[TPSS] hexagonal AlNiSc [#194]: mean density of states in a window of roughly ±0.2 eV centred on E_F = 0.562 states/eV per atom
[DFT-HSE06] hexagonal Ir5Ni [#187], on the lattice of NiCu5: mean density of states in a window of roughly ±0.2 eV centred on E_F = 0.770 states/eV per atom
[WC] tetragonal Au2CuIn2Pd [#115]: mean density of states in a window of roughly ±0.2 eV centred on E_F = 0.361 states/eV per atom
[AM05] orthorhombic AlSc2Zn [#51]: mean density of states in a window of roughly ±0.2 eV centred on E_F = 0.698 states/eV per atom
[optB88-vdW] orthorhombic AuGaTa2 [#35]: mean density of states in a window of roughly ±0.2 eV centred on E_F = 0.540 states/eV per atom, average v_F = 4.283 10⁵ m/s
[DFT-PBEsol] orthorhombic MoS3 [#74], +2% biaxial strain in the (001) plane: mean density of states in a window of roughly ±0.2 eV centred on E_F = 0.638 states/eV per atom, E(ε) − E(0) = 7.950 meV per atom, ⟨σ_∥⟩ (tension positive) = 3.505 GPa
[DFT-PBEsol] TiV3In2C2 [P3m1]: mean density of states in a window of roughly ±0.2 eV centred on E_F = 0.596 states/eV per atom, modulus of rigidity (Hill average) = 105.1 GPa, VRH Young's modulus = 259.0 GPa, elastic stiffness constant C11 = 297.1 GPa, elastic stiffness constant C12 = 82.60 GPa, elastic stiffness constant C13 = 101.9 GPa
[DFT-r2SCAN] monoclinic SbSc4Te4 [#12], -3% uniaxial strain along [001], other dimensions held: mean density of states in a window of roughly ±0.2 eV centred on E_F = 0.331 states/eV per atom, E(ε) − E(0) = 6.575 meV per atom, longitudinal stress in uniaxial tension (+) or compression (−) = -2.607 GPa
[DFT-HSE06] tetragonal La3RuZn2 [#123], -2.4% biaxial strain in the (001) plane: mean density of states in a window of roughly ±0.2 eV centred on E_F = 0.817 states/eV per atom, E(ε) − E(0) = 6.905 meV per atom, ⟨σ_∥⟩ (tension positive) = -1.975 GPa
[DFT-r2SCAN] cubic CuIrMo6 [#200]: mean density of states in a window of roughly ±0.2 eV centred on E_F = 1.050 states/eV per atom
[DFT-HSE06] trigonal BMg2 [#164]: mean density of states in a window of roughly ±0.2 eV centred on E_F = 0.262 states/eV per atom
[DFT-r2SCAN] orthorhombic SiSn [#53]: mean density of states in a window of roughly ±0.2 eV centred on E_F = 0.077 states/eV per atom